Computed values

Compound  Space group  Case  measured  Functional  Remark  Result
Ga₂GeO₅  Pnnm  B dopant on a Ga site (5-fold site), sublattice concentration 1/8  -  r2SCAN+D3(BJ)-ATM  -  substitution energy 0.8 eV
chalcopyrite-type zinc silicon phosphide  -  Se dopant on a Si site, sublattice concentration 1/8  -  HSE06  -  substitution energy 3.4 eV
AlCa₃Na₃P₄  P6₃mc  -  -  r2SCAN+rVV10  -  theoretical maximum bandgap in the neighbourhood of the Fermi energy 1.487 eV; theoretical E_gap (HOMO-LUMO) 1.487 eV
Al₃AgTi₂(010) slab  Cmmm  6.2 Å slab  -  PET-OMat-S (machine-learned potential)  -  surface energy 1.7 J m-2
ZrAu  P4/nmm  (110) surface, 12.4 Å film  -  PBEsol  -  surface energy 1.6 J m-2
YMn2PN  Cmcm  La substituting for Y, 1 in 6  -  HSE06  doubtful: it includes the strain energy of another functional's geometry  substitution energy 0.0 eV
Ga₅Co₂Ba(010) slab  Immm  13.7 Å slab  -  N12  -  vacuum work function 3.3 eV
ZrAuIn  P-62m  -  -  r2SCAN  -  volume 21 A^3/atom
GaPd₂Sc₂(100) slab  Immm  6.4 Å slab  -  PBEsol  -  DOS near EF (about ±0.2 eV) 0.989 states/eV per atom
KH₃Cu₂P₂O₈F₂  C2/m  neutral H monovacancy (2-fold site), 36-atom supercell  -  r2SCAN  -  total spin moment per cell 5 Bohr magnetons; largest local spin magnetic moment μ_spin 0.839 Bohr magnetons
Rb2VCl5Br  I4mm  In substituting for V, 1 in 4  -  PBEsol  -  substitution energy 1.0 eV
MgTiTa2O8  C2  Al substituting for Ti, 1 in 4  -  HSE06  doubtful: it includes the strain energy of another functional's geometry  substitution energy 3.7 eV
Al₅RhLa  P4/mmm  Hg dopant on an Al site (3-fold site), sublattice concentration 1/20  -  mBEEF  -  DOS near EF (about ±0.4 eV) 0.295 states/eV per atom
Li₃As (lithium arsenide)  P6₃/mmc  neutral Ar in an interstitial position, 24-atom supercell  -  r2SCAN  -  max. displacement of host atoms 0.503 angstrom
Sn₂In₂AuSb(112̄0) slab  R3̄m  8.1 Å slab  -  HSEsol  doubtful: it includes the strain energy of another functional's geometry  surface energy 0.5 J m-2
ζ′-SnAu₅  -  -  formation enthalpy = -34.8 kJ/mol (ζ′, hcp)  PBEsol  -  ΔEf -0.1 eV atom⁻¹